Simulation summary

Within r²SCAN, CoSi2 in Fm-3m, No. 225 (CaF2-type, tensile loading along [100] at a fixed hydrostatic tensile stress of 2 GPa, remaining stresses relaxed, σ and ε referenced to the hydrostatic state) (remark: run without spin, though a magnetic state lies lower at the highest stress; past the first instability in r2SCAN) is found to have a lateral strain ε_lat normal to the plane containing the load axis and [010] at 15% longitudinal tensile strain of -4.8 %, a lateral strain ε_lat normal to the plane containing the load axis and [010] at 17.5% longitudinal tensile strain of -5.5 %, a lateral strain ε_lat normal to the plane containing the load axis and [010] at 20% longitudinal tensile strain of -6.0 %, a lateral strain ε_lat normal to the plane containing the load axis and [010] at 22.5% longitudinal tensile strain of -6.5 %, a lateral strain ε_lat normal to the plane containing the load axis and [010] at 25% longitudinal tensile strain of -6.9 % and a lateral strain ε_lat normal to the plane containing the load axis and [010] at 27.5% longitudinal tensile strain of -7.3 %.